Simulation summary

At the transition-state theory on r²SCAN+rVV10 level, the reaction [C5H9O2]* + HfCl4 → Cl* + [C5H9O2]HfCl3* at a full inhibitor layer of pivalic acid (bound by tBuCOOH → C5H9O2* + ½ H2; 3.4 per nm²) on Cu (111), bare (A = 1.48 nm², P = 10 Pa) (remark: not checked against measurements; a chelated product may be lower; a product has no bond to the surface, and might desorb; from a constrained structure, not a true saddle; the top may be a constrained point on the way into the layer; with estimated vibrations) shows a log10(k_−1/s⁻¹) for the reverse step at 250 °C of 3.0.
At the transition-state theory on r²SCAN+rVV10 level, the reaction C4H10N* + H2 → BuNH2 + H* at a full inhibitor layer of butylamine (bound by BuNH2 → C4H10N* + ½ H2; 6.1 per nm²) on W (110), bare (A = 1.48 nm², P = 10 Pa) (remark: this method missed its lab check on layers' densities and losses; a higher saddle may lie on the way) shows a log10(k_−1/s⁻¹) for the reverse step at 250 °C of 12.0 and a log10 of the reaction probability per surface collision at 250 °C of -6.4.
According to transition-state theory on optB88-vdW//r²SCAN+rVV10, the reaction [C6H6N]* + Si2Cl6 → Cl* + [C6H6N]Si(SiCl3)Cl2 at a full inhibitor layer of aniline (bound by aniline → C6H6N* + ½ H2; 4.5 per nm²) on bare TiN(100) surface (A = 1.78 nm², P = 10 Pa) (remark: not checked against measurements; a higher saddle may lie on the way; its electronic state is in doubt; other bonds change too; with estimated vibrations) has a log10(k_−1/s⁻¹) for the reverse step at 400 °C of -9.2.
At the transition-state theory on rev-vdW-DF2//r²SCAN+rVV10 level, the reaction C2H5S2* → C2H4 + HS* + S* at a full inhibitor layer of 1,2-ethanedithiol (bound by ethanedithiol → C2H5S2* + ½ H2; 3.2 per nm²) on Ru (0001), bare (surface cell area 1.57 nm²) (remark: r2SCAN+rVV10 missed its lab check on layers' densities and losses; other bonds change too; the products may lie far above their lowest places; with estimated vibrations) shows a log10(k_−1/s⁻¹) for the reverse step at 250 °C of -2.0.
According to transition-state theory on rev-vdW-DF2//r²SCAN+rVV10, the reaction O-H* + MoO2(acac)2 → O-MoO2(acac)* + Hacac (MoO2(acac)2 = bis(acetylacetonato)dioxomolybdenum) at a full inhibitor layer of acetylacetone (enol) (bound by Hacac + OH* → C5H7O2* + H2O; 3.6 per nm²) on amorphous Al2O3 with 7.2 OH per nm² (1.11 nm² cell, gas at 10 Pa) (remark: not checked against measurements; one patch of a glass that a learned potential made; the slab has a lower form; with estimated vibrations) has a log10(k_−1/s⁻¹) for the reverse step at 250 °C of -6.5 and a log10 of the reaction probability per surface collision at 250 °C of -27.2.
At the transition-state theory on r²SCAN+rVV10 level, the reaction O-H* + Hf(OtBu)4 → O-Hf(OtBu)3* + tBuOH (Hf(OtBu)4 = tetrakis(tert-butoxo)hafnium) at a full inhibitor layer of (dimethylamino)trimethylsilane (bound by SiMe3(NMe2) + H* → SiC3H9* + C2H7N; 2.5 per nm²) on non-crystalline HfO₂ with 6.7 surface OH groups per square nanometer (A = 1.19 nm², P = 10 Pa) (remark: not checked against measurements; a surface atom is drawn up, over an unknown barrier; an unconfirmed saddle; one patch of a glass that a learned potential made; the top may be a constrained point on the way into the layer; with estimated vibrations) shows a log10(k_−1/s⁻¹) for the reverse step at 250 °C of 11.1 and a log10 of the reaction probability per surface collision at 250 °C of -15.4.
According to transition-state theory on optB88-vdW//r²SCAN+rVV10, the reaction [C2H5O]* + HfCl4 → Cl* + [C2H5O]HfCl3 at a full inhibitor layer of ethanol (bound by EtOH → C2H5O* + ½ H2; 7.8 per nm²), less one molecule per cell, on bare cubic TaN(100), distorted (1.54 nm² cell, gas at 10 Pa) (remark: not checked against measurements; a higher saddle may lie on the way; an unconfirmed saddle; in the adsorbed product the ligand only bridges to the surface; its electronic state is in doubt; the ideal slab's distortion is peculiar to this cell; with estimated vibrations) has a log10(k_−1/s⁻¹) for the reverse step at 250 °C of 6.2.
At the transition-state theory on r²SCAN+rVV10 level, the reaction MoF6 → MoF6* (between the inhibitors) at a full inhibitor layer of trimethoxy(propyl)silane (bound by Si(nPr)(OMe)3 → SiC5H13O2* + CH2O* + ½ H2; 2.0 per nm²) on bare Mo(110) (1.54 nm² cell, gas at 10 Pa) (remark: not checked against measurements; from a constrained structure, not a true saddle; other bonds change too; the top may be a constrained point on the way into the layer; with estimated vibrations) shows a log10(k_−1/s⁻¹) for the reverse step at 400 °C of -5.1.
At the transition-state theory on optB88-vdW//r²SCAN+rVV10 level, the reaction MoCl5 → MoCl4* + Cl* on Co(0001), with a full layer of H in fcc hollows (0.84 nm² cell, gas at 10 Pa) (remark: r2SCAN+rVV10 missed its lab check on sticking probabilities; a product has no bond to the surface, and might desorb; another reaction may be faster; the saddle may be that of another motion) shows a log10(k_−1/s⁻¹) for the reverse step at 250 °C of 11.3.
At the transition-state theory on r²SCAN+rVV10 level, the reaction MoCl5 → MoCl4* + Cl* at a full inhibitor layer of butylphosphonic acid (bound by BuPO3H2 → PC4H10O3* + H*; 2.8 per nm²), less one molecule per cell, on wurtzite CoO(0001) with 5.7 bridging OH per nm² (a model of cobalt's native oxide) (1.40 nm² cell, gas at 10 Pa) (remark: not checked against measurements; a surface atom is drawn up, over an unknown barrier; from a constrained structure, not a true saddle; in the adsorbed product the ligand only bridges to the surface; its electronic state is in doubt; with estimated vibrations) shows a log10(k_−1/s⁻¹) for the reverse step at 400 °C of 9.7.
At the transition-state theory on rev-vdW-DF2//r²SCAN+rVV10 level, the reaction HfCl4 → HfCl3* + Cl* at a full inhibitor layer of aniline (bound by aniline + OH* → C6H6N* + H2O; 4.9 per nm²), less one molecule per cell, on hydroxylated wurtzite ZnO(0001) (5.6 bridging OH/nm²) (A = 1.44 nm², P = 10 Pa) (remark: not checked against measurements; a product has no bond to the surface, and might desorb; a surface atom is drawn up, over an unknown barrier; from a constrained structure, not a true saddle; other bonds change too; the polar slab has an unscreened field; the top may be a constrained point on the way into the layer; with estimated vibrations) shows a log10(k_−1/s⁻¹) for the reverse step at 250 °C of -7.3.
According to transition-state theory on optB88-vdW//r²SCAN+rVV10, the reaction [C6H5O3P]H* + MoO2Cl2 → [C6H5O3P]MoO2Cl* + HCl at a full inhibitor layer of phenylphosphonic acid (bound by PhPO3H2 + OH* → PC6H6O3* + H2O; 3.4 per nm²), less one molecule per cell, on non-crystalline SiO₂ with 4.1 surface OH groups per square nanometer (A = 1.45 nm², P = 10 Pa) (remark: not checked against measurements; a chelated product may be lower; one patch of a glass that a learned potential made; the slab has a lower form; with estimated vibrations) has a log10(k_−1/s⁻¹) for the reverse step at 400 °C of 11.4.
At the transition-state theory on optB88-vdW//r²SCAN+rVV10 level, the reaction Ru(acac)2(CO)2 → C12H13O6Ru* + H* (by C-H scission; Ru(acac)2(CO)2 = bis(acetylacetonato)dicarbonylruthenium) on bare Pt(111) (1.67 nm² cell, gas at 10 Pa) (remark: r2SCAN+rVV10 missed its lab check on sticking probabilities) shows a log10(k_−1/s⁻¹) for the reverse step at 250 °C of 3.4.
At the transition-state theory on rev-vdW-DF2//r²SCAN+rVV10 level, the reaction Mo(CO)3(cht·H)* + H2 → MoH(CO)3* + cht·H2 on amorphous WO3 with 4.1 OH per nm² (a model of tungsten's native oxide), carrying the product of O-H* + Mo(cht)(CO)3 → O-Mo(CO)3(cht·H)* (A = 1.46 nm², P = 10 Pa) (remark: not checked against measurements; a higher saddle may lie on the way; one patch of a glass that a learned potential made; other bonds change too; the precursor's own reaction is doubtful) shows a log10(k_−1/s⁻¹) for the reverse step at 250 °C of 1.1.
At the transition-state theory on r²SCAN+rVV10 level, the reaction Si-H* + Ru(tmm)(CO)3 → Si-Ru(CO)3(tmm·H)* (Ru(tmm)(CO)3 = tricarbonyl(trimethylenemethane)ruthenium) on H-terminated Si(100)-(2×1), one H per surface dimer atom (A = 1.18 nm², P = 10 Pa) (remark: this method missed its lab check on sticking probabilities; from a constrained structure, not a true saddle; with estimated vibrations) shows a log10(k_−1/s⁻¹) for the reverse step at 250 °C of -10.0 and a log10 of the reaction probability per surface collision at 250 °C of -15.0.
At the transition-state theory on rev-vdW-DF2//r²SCAN+rVV10 level, the reaction NH2* + HexSH → C6H13S* + NH3 (HexSH = hexanethiol) on a-Si₃N₄ surface bearing 4.3 NH₂ groups and 4.3 NH groups per nm² (A = 1.16 nm², P = 10 Pa) (remark: this method missed its lab check on sticking probabilities; its edge-sharing tetrahedra may be unusually reactive; one patch of a glass that a learned potential made; the slab has a lower form) shows a log10(k_−1/s⁻¹) for the reverse step at 250 °C of 1.2.